DFT results

[r²SCAN+U+rVV10] CoBr2·2H2O (space group C2/m): spin-spiral stabilization energy relative to the most stable collinear configuration = 0.2 meV per magnetic atom, spin-spiral period length 2π/q = 23 Å, angle away from parallel or antiparallel alignment for the spiral's nearest rotating spins = 33 °, spin rotation per unit length along the spiral propagation direction = 157 ° per nm
[r²SCAN+U] Mn2GeO6 (space group Cmmm): spin-spiral stabilization energy relative to the most stable collinear configuration = 0.2 meV per magnetic atom, spin rotation per unit length along the spiral propagation direction = 163 ° per nm, spin-spiral period length 2π/q = 22 Å, angle away from parallel or antiparallel alignment for the spiral's nearest rotating spins = 47 °
[r²SCAN+rVV10] Fe₃(H₂PO₄)(PO₄)(OH)₅·H₂O (space group Cm): spin-spiral stabilization energy relative to the most stable collinear configuration = 5.0 meV per magnetic atom, angle away from parallel or antiparallel alignment for the spiral's nearest rotating spins = 72 °
[r²SCAN+rVV10] tolbachite (CuCl2) (space group C2/m): spin-spiral stabilization energy relative to the most stable collinear configuration = 0.8 meV per magnetic atom, spin rotation per unit length along the spiral propagation direction = 249 ° per nm, spin-spiral period length 2π/q = 14 Å, angle away from parallel or antiparallel alignment for the spiral's nearest rotating spins = 82 °
[r²SCAN+U+rVV10] molysite (FeCl₃) (space group R3̄): spin-spiral stabilization energy relative to the most stable collinear configuration = 0.0 meV per magnetic atom, spin rotation per unit length along the spiral propagation direction = 0 ° per nm, angle away from parallel or antiparallel alignment for the spiral's nearest rotating spins = 0.00 °, portion of the energy cost of twisting the magnetic order offset by frustrated couplings = 35 %
[r²SCAN] CuMnF₄ (space group I4/mcm): spin-spiral stabilization energy relative to the most stable collinear configuration = 0.0 meV per magnetic atom, spin rotation per unit length along the spiral propagation direction = 0 ° per nm, angle away from parallel or antiparallel alignment for the spiral's nearest rotating spins = 0.00 °, portion of the energy cost of twisting the magnetic order offset by frustrated couplings = 45 %
[r²SCAN+U] KCoAsO₄ (space group P6₃): spin-spiral stabilization energy relative to the most stable collinear configuration = 0.0 meV per magnetic atom, spin rotation per unit length along the spiral propagation direction = 0 ° per nm, angle away from parallel or antiparallel alignment for the spiral's nearest rotating spins = 0.00 °
[r²SCAN+U+rVV10] Fe(OH)Br (space group C2/m): spin-spiral stabilization energy relative to the most stable collinear configuration = 0.4 meV per magnetic atom, spin-spiral period length 2π/q = 9 Å, angle away from parallel or antiparallel alignment for the spiral's nearest rotating spins = 70 °, spin rotation per unit length along the spiral propagation direction = 396 ° per nm